At the r2SCAN+rVV10 level, NaCaCl3 [R-3] shows a cell volume per atom of 25.9 Å3/atom.
According to r²SCAN, Cs7NaSi8 [Pa-3] has a cell volume per atom of 39.0 Å3/atom.
According to r2SCAN+rVV10, PtF6 [Pnma] has a cell volume per atom of 12.7 Å3/atom.
At the r²SCAN level, LaCuGe [I4_1md] shows a cell volume per atom of 22.0 Å3/atom.
At the r2SCAN+rVV10 level, (NO2)RuF6 [Cmmm] shows a cell volume per atom of 12.4 Å3/atom.
At the r²SCAN level, Y2Rh4Cu2B [I4/mmm] shows a cell volume per atom of 14.8 Å3/atom.
According to r²SCAN, LuOsO4 [P-1] has a cell volume per atom of 11.8 Å3/atom.
According to r²SCAN, Pt3Zn2Ga [P-3m1] has a cell volume per atom of 14.4 Å3/atom.
At the r²SCAN level, Mg3Ag2Au [P4/mmm] shows a cell volume per atom of 17.9 Å3/atom.
At the r²SCAN level, HfNb2Mo [P4/mmm] shows a cell volume per atom of 18.3 Å3/atom.
At the r²SCAN level, Ca2Zn12Ga5 [R-3m] shows a cell volume per atom of 16.5 Å3/atom.
At the r2SCAN+U level, BaYCoMnO5 [Cm] shows a cell volume per atom of 12.8 Å3/atom.